DFT results

trigonal SbNO (P3$_{2}$) | PBEsol+D3 | calculated energy band gap 0.9 eV
tetragonal W$_{5}$TiSi$_{4}$ (P4/mmm) | MACE-MPA-0 (machine-learned potential) | second-order elastic constant C$_{44}$ 53.49 GPa | ν (Hill average) 0.360 | polycrystalline P-wave velocity 5.479 km/s | transverse elastic wave velocity in the polycrystal 2.565 km/s | elastic Debye temperature θ$_{D}$ 352.3 K
cubic VCa$_{2}$O$_{4}$ (Fd$\bar{3}$m) | r2SCAN (remark: doubtful: the run may have ended in a false, metastable or unconverged electronic or spin state) | mean density of states in a window of roughly ±0.4 eV centred on E$_{F}$ 0.391 states/eV per atom | DOS spin polarization near E$_{F}$ 100 %
orthorhombic RhGeO$_{4}$ (Cmmm), +1% uniaxial strain along [010] | LDA | mean density of states in a window of roughly ±0.2 eV centred on E$_{F}$ 0.489 states/eV per atom | strain energy per atom 1.707 meV per atom | uniaxial stress σ (positive in tension) 5.343 GPa
tetragonal PbS$_{2}$ (P4$_{2}$/mnm) | r2SCAN | mean atomic volume 27 Å³/atom
monoclinic Pb$_{2}$Sb$_{2}$O$_{4}$IBr (Pm) | PBEsol | E$_{form}$ -1.2 eV/atom
cubic InRhNiHf (F$\bar{4}$3m), on the lattice of HfRuRhIn | r2SCAN | mean density of states in a window of roughly ±0.2 eV centred on E$_{F}$ 0.650 states/eV per atom | avg. Fermi velocity v$_{F}$ 4.387 10⁵ m/s | highest spin moment of any atom 0.000 Bohr magnetons | direction-averaged Drude plasma frequency 4.685 eV | ρ × λ (directional average) 10.70 10⁻¹⁶ Ω m²
NbSiC2 (R3m) | PET-MAD-S 1.6 (machine-learned potential) | bulk modulus K 198 GPa